First-principles data

ωB97M-V/SMD//B3LYP-D4 predicts that the first transition state in the aqueous cleavage of the As-O bond of As(OH)2-OAs(OH)2 (a cluster model of the native oxide of a III-V compound of As) by water (3 further explicit waters, in pure water, associative path; at this point: As-O forms) has an As–O(leaving group) Wiberg bond index of 0.37, an IAO partial charge of the central As of 1.35 e, an IAO-derived partial atomic charge on the O being displaced of -0.75 e and a Wiberg bond index (WBI) for the incipient As–O bond of 0.05. ωB97M-V/SMD//B3LYP-D4 gives water-solvated As(OH)₂-OAs(OH)₂ (starting species, no attack yet on the dash-marked bond) an As–O(leaving group) Wiberg bond index of 0.78, an IAO partial charge of the central As of 1.36 e, an IAO-derived partial atomic charge on the O being displaced of -0.90 e, a HOMO energy level (E_HOMO) of -9.560 eV and a LUMO energy (may be a diffuse state) of 1.063 eV.